Simulation summary

Calculations on Tl2Co2O7 (Fd-3m) with DFT (r2SCAN) yield a formation energy per atom of -0.94 eV/atom.
Calculations on cubic Ag4(SO4)Te (P2_13) with r2SCANh yield a formation energy per atom of -0.78 eV/atom.
With DFT (r2SCAN), we obtain for orthorhombic La11YRu36Si23C (Amm2) a formation energy per atom of -0.65 eV/atom.
Calculations on CdCO3·H2O (C2/c) with r2SCAN+rVV10 yield a formation energy per atom of -1.30 eV/atom.
Calculations on tetragonal Mn4Ni9Cd8 (P4/m) with DFT (r2SCAN) yield a formation energy per atom of -0.02 eV/atom.
With DFT (r2SCAN), we obtain for rhombohedral Ta7Fe6 (R-3m) a formation energy per atom of -0.09 eV/atom.
With DFT (r2SCAN), we obtain for monoclinic Ni5Si3 (C2/c) a formation energy per atom of -0.48 eV/atom.
With DFT (r2SCAN), we obtain for rhombohedral InHfS2 (R3m) a formation energy per atom of -1.28 eV/atom.
With r2SCAN+rVV10, we obtain for orthorhombic Sr9In2As6Te3 (Pmmn) a formation energy per atom of -1.40 eV/atom.
Calculations on trigonal Fe2Pd7 (P-31m) with DFT (r2SCAN) yield a formation energy per atom of -0.11 eV/atom.
Calculations on monoclinic Tl2Ag7Zn16Al7Te32 (Cm) with HSEsol yield a formation energy per atom of -0.48 eV/atom.
With DFT (r2SCAN), we obtain for monoclinic LaHf2NbN4 (P2_1/m) a formation energy per atom of -1.67 eV/atom.
With DFT (r2SCAN), we obtain for Bi2Sb3As3O12 (P-1) a formation energy per atom of -1.33 eV/atom.
With DFT (r2SCAN), we obtain for tetragonal CsIr4Ga2Si2 (P4/mmm) a formation energy per atom of -0.37 eV/atom.
With DFT (r2SCAN), we obtain for orthorhombic Hf2AgB3 (Cmcm) a formation energy per atom of -0.78 eV/atom.
Calculations on orthorhombic Ba3Mg4Si4 (Immm) with DFT (r2SCAN) yield a formation energy per atom of -0.38 eV/atom.